Sc3Ni4Ge4 in Immm by DFT (r2SCAN) -> volume 15.2 Å³/atom
Cu3CeCs2F12 in R-3m, #166 by r2SCAN+U -> volume 17.2 Å³/atom